LiAsH2 (space group P-421m) / r2SCAN / formation energy per atom: -0.16 eV/atom
Ca2CrSbO6 (space group P2_1/m) / a study of an altermagnet's splitting in HSE06 (with r²SCAN+U's k-mesh correction) / mean altermagnetic spin-splitting energy calculated with the HSE06 hybrid functional: 0.011 eV
CsNiAsO4 (space group R-3) / r²SCAN+U / magnetization M: 0.00 μB per atom
URuRhZn (space group P4/nmm) / r2SCAN / formation energy per atom: -0.44 eV/atom
Li2MnSnSe4 (space group I-4) / r²SCAN+rVV10 / volume per atom: 25.1 Å³/atom
KNaCr2O4 (space group R-3m) / r²SCAN+U / theoretical bandgap energy: 3.27 eV
LiCuTe (space group F-43m) / r²SCAN+rVV10 / formation energy per atom: -0.54 eV/atom
Na3W4O13 (space group I4/mmm) / r²SCAN+U / volume per atom: 12.1 Å³/atom
CeRu2B2C (space group I4/mmm), spin polarisation off / r2SCAN / formation energy per atom: -0.40 eV/atom
Cs2Ag2TiTe4 (space group P4_2/mcm) / PBE / D_calc: 5.15 g cm⁻³ / E_coh: 3.13 eV/atom
Pt3Pb2Se2 (space group R-3m) / derived from the RPA on formation and cohesion (on PBEsol's orbitals) / RPA formation energy per Se atom: -1.08 eV
Na2BaFeO5 (space group P4/nmm) / r²SCAN+U / largest atomic magnetic moment: 2.32 μB / μ_0M_s: 0.00 T / energy change from FM to the most stable non-FM ordering: -15 meV per magnetic atom
ScIr3 (space group P4/mmm) / r2SCAN / volume per atom: 15.1 Å³/atom
Cs2AgPdCl5 (space group P4/mmm) / r2SCAN / bulk modulus B: 24 GPa
CsNi3InSn4 (space group P6/mmm) / a learned potential, which relaxed it where DFT didn't / MLIP equilibrium volume V0: 24.97 Å³/atom / E_form (relaxed and evaluated with an ML potential): -0.266 eV/atom / energy above hull (E_hull) from relaxation with only a machine learning interatomic potential: 41 meV per atom
K3LuF6 (space group Fm-3m) / r2SCAN / formation energy per atom: -3.49 eV/atom